{"compound": "V2Co2GaSb", "space_group": "I-42d", "method": "r²SCAN", "rms atomic displacement of vanadium per Cartesian direction at 0 K [angstrom]": 0.039, "rms atomic displacement of cobalt per Cartesian direction at 0 K [angstrom]": 0.037, "rms atomic displacement of gallium per Cartesian direction at 0 K [angstrom]": 0.038, "rms atomic displacement of antimony per Cartesian direction at 0 K [angstrom]": 0.031}
{"compound": "CaIn2F8", "space_group": "C2/m", "system": "at 300 K", "method": "r²SCAN", "phonon frequency at 50% of cumulative κ_lat (grain size 100 nm) [cm^-1]": 55, "phonon frequency at 90% of cumulative κ_lat (grain size 100 nm) [cm^-1]": 223}
{"compound": "RbSnIO₆", "space_group": "P6₃22, hexagonal", "method": "r²SCAN", "powder SHG coefficient [pm/V]": 0.00, "maximum second-order NLO coefficient d for co-polarized fundamental and SH waves [pm/V]": 0.00}
{"compound": "Sn3O4", "space_group": "P42/mbc", "system": "at 600 K", "method": "r²SCAN", "a-axis κ_ph within one 100 nm crystallite [W/mK]": 1.8, "κ_L along b in a single 100 nm grain [W/mK]": 1.8, "single-grain lattice thermal conductivity κ_l (c axis, 100 nm grain) [W/mK]": 3.4}
{"compound": "pyrochlore terbium stannate", "system": "for T = 600 K", "method": "r²SCAN", "cubic force at classical thermal amplitudes (% of harmonic)": 19, "percentage of the inverse lifetime of heat-carrying phonons due to four-phonon collisions": 21, "percent of lattice heat conduction due to interband phonon tunneling": 31}
{"compound": "orthorhombic calcium stannate", "method": "HSE", "ε_inf": 3.75, "index of refraction": 1.94, "birefringence": 0.009, "electronic zero-frequency reflectivity R(0)": 0.102, "electronic polarisability [Å³ per formula unit]": 7.07}
{"compound": "C₃H₃MnNaO₆", "space_group": "P2₁3, cubic", "method": "r2SCAN+U+rVV10 and HSE06", "strongest IR peak position [cm^-1]": 1605, "infrared intensity I_IR of the strongest IR-active phonon [km/mol]": 2803, "summed IR intensity ΣI_IR [km/mol]": 6489, "highest longitudinal-optic (LO) polar mode frequency [cm^-1]": 2927}
{"compound": "Ti₂VO₃(PO₄)", "space_group": "P1, triclinic", "method": "r2SCAN+U and HSE06", "remark": "signs depend on the cell's orientation", "piezoelectric constant e31 [C/m²]": 0.33, "piezoelectric constant e32 [C/m²]": -0.02, "piezoelectric constant e33 [C/m²]": 0.53, "piezoelectric constant e34 [C/m²]": 0.29, "piezoelectric constant e35 [C/m²]": -0.49, "piezoelectric constant e36 [C/m²]": -0.39}
{"compound": "C₅H₄MgN₂O₅", "space_group": "P2₁, monoclinic", "method": "HSE", "ε_inf": 2.64, "index of refraction": 1.62, "birefringence": 0.249, "electronic zero-frequency reflectivity R(0)": 0.057, "electronic polarisability [Å³ per formula unit]": 14.0}
{"compound": "Rh₅Zn₄Ga", "space_group": "P4/mmm, tetragonal", "method": "r²SCAN", "critical temperature T_c (Coulomb pseudopotential μ* = 0.10) [K]": 0.00, "critical temperature T_c (Coulomb pseudopotential μ* = 0.16) [K]": 0.00}
{"compound": "wurtzite lithium chloride", "method": "r²SCAN", "remark": "signs depend on the cell's orientation", "piezoelectric strain constant d15 [pC/N]": -14.6, "piezoelectric strain constant d31 [pC/N]": -8.8, "piezoelectric strain constant d33 [pC/N]": 18.3}
{"compound": "Ba₆SnNb₄O₁₈", "space_group": "R3̄m, rhombohedral", "system": "conduction electrons", "method": "HSE06 + SOC", "Seebeck coefficient (1e+18 cm⁻³ doping, 900 K) [uV/K]": -840, "Seebeck coefficient (1e+19 cm⁻³ doping, 900 K) [uV/K]": -641, "Seebeck coefficient (1e+20 cm⁻³ doping, 900 K) [uV/K]": -443, "Seebeck coefficient (1e+21 cm⁻³ doping, 900 K) [uV/K]": -244}